Simulation summary

The neutral Si_i defect in Si-I (vs. pure elements, 32 atoms/cell) was studied in DFT-LDA (remark: doubtful: it includes the strain energy of another functional's geometry), where its E_form equals 3.27 eV.